{"compound": "AgCuRh2O4", "space_group": "R-3m", "method": "r2SCAN meta-GGA", "wavenumber of the strongest IR band [cm^-1]": 563, "IR intensity of the strongest mode [km/mol per formula unit]": 2444, "total integrated infrared absorption intensity per unit volume [km/mol per Å³]": 31.97, "strongest IR peak intensity normalized to the sum of all IR intensities [%]": 78, "highest zone-centre vibrational wavenumber excluding the longitudinal-optical (LO) shift [cm^-1]": 699}
{"compound": "orthorhombic LiSr2UO4N", "space_group": "No. 67", "method": "r2SCAN+U", "wavenumber of the strongest IR band [cm^-1]": 534, "IR intensity of the strongest mode [km/mol per formula unit]": 3458, "total integrated infrared absorption intensity per unit volume [km/mol per Å³]": 68.29, "strongest IR peak intensity normalized to the sum of all IR intensities [%]": 37, "highest zone-centre vibrational wavenumber excluding the longitudinal-optical (LO) shift [cm^-1]": 781}
{"compound": "rhombohedral MoBO3", "space_group": "No. 167", "method": "r2SCAN+U", "wavenumber of the strongest IR band [cm^-1]": 1232, "IR intensity of the strongest mode [km/mol per formula unit]": 2967, "total integrated infrared absorption intensity per unit volume [km/mol per Å³]": 89.56, "strongest IR peak intensity normalized to the sum of all IR intensities [%]": 65, "highest zone-centre vibrational wavenumber excluding the longitudinal-optical (LO) shift [cm^-1]": 1267}
{"compound": "trigonal Bi4MgS7", "space_group": "No. 164", "method": "r2SCAN+rVV10", "wavenumber of the strongest IR band [cm^-1]": 122, "IR intensity of the strongest mode [km/mol per formula unit]": 3409, "total integrated infrared absorption intensity per unit volume [km/mol per Å³]": 30.59, "strongest IR peak intensity normalized to the sum of all IR intensities [%]": 37, "highest zone-centre vibrational wavenumber excluding the longitudinal-optical (LO) shift [cm^-1]": 308}
{"compound": "NaNiIO6", "space_group": "P312", "method": "r2SCAN+U", "wavenumber of the strongest IR band [cm^-1]": 527, "IR intensity of the strongest mode [km/mol per formula unit]": 2542, "total integrated infrared absorption intensity per unit volume [km/mol per Å³]": 37.27, "strongest IR peak intensity normalized to the sum of all IR intensities [%]": 62, "highest zone-centre vibrational wavenumber excluding the longitudinal-optical (LO) shift [cm^-1]": 716}
{"compound": "orthorhombic LaSc3Te6", "space_group": "No. 36", "method": "r2SCAN meta-GGA", "wavenumber of the strongest IR band [cm^-1]": 168, "IR intensity of the strongest mode [km/mol per formula unit]": 1675, "total integrated infrared absorption intensity per unit volume [km/mol per Å³]": 12.92, "strongest IR peak intensity normalized to the sum of all IR intensities [%]": 38, "highest zone-centre vibrational wavenumber excluding the longitudinal-optical (LO) shift [cm^-1]": 264}